DFT results

DFT-PBEsol predicts that the (001) surface of Nb6Mn5Ru (Immm) (12.9 Å film) has a work function Φ of 4.4 eV.
DFT (LDA) gives the (0001) surface of Ca3Mg4 (P63/m) (10.9 Å film) a work function Φ of 2.5 eV.
HISS predicts that a film with its surfaces parallel to the (100) planes of Sc$_{4}$Ga$_{2}$O (thickness ≈ 8 Å, indices referred to the ordered cell, Y substituted for the outermost Sc) has a work function Φ of 3.2 eV.
mTASK predicts that the (001) surface of PtAgO$_{2}$ (P2/m) (slab thickness = 19.5 Å) has a work function Φ of 5.1 eV.